Simulation summary

crystal & symmetry & method & remark & result \\
\hline
Cd2MnI2Cl4 & #12 & DFT (LDA) & - & volume 27.4 A^3/atom \\
MoRu2Ni2 & #107 & DFT-HSE06 & - & ΔEf 0.27 eV per atom \\
LiYAuAl & #216 & TASK & - & hole conductivity effective mass (directional harmonic mean) 0.306 m_0 \\
PtTe5 & #10 & PET-OMat-S (machine-learned potential) & - & K0 29 GPa \\
Ba2Rh2Zn & #166 & DFT-PBEsol & without LO-TO splitting & top zone-centre optical mode 217 cm^-1 \\
SnGe2SiO8 & Cmmm & DFT-r2SCAN & - & a-axis length 6.218 Å; b-axis lattice constant 6.336 Å; lattice constant c 5.847 Å; mass density 6.056 g/cc; avg. NN distance rNN 1.857 Å \\
Y2SnN & #166 & r²SCAN+D3(BJ) & - & average DOS within approximately ±0.2 eV of the Fermi level 0.261 states/eV per atom; Fermi-surface average of vF 6.131 10⁵ m/s \\
Al6AsPS4 & #12 & DFT-r2SCAN & - & volume 17.1 A^3/atom \\